According to RPBE, Mg-doped Σ5 (310)[001] symmetric tilt grain boundary in fcc Cu (areal solute density 1.24 atoms/nm²) (remark: the same calculation in r2SCAN missed its lab check) has a ΔE_seg of the lowest-energy segregation site vs. the most stable bulk Cu site (negative = favourable) of -0.79 eV.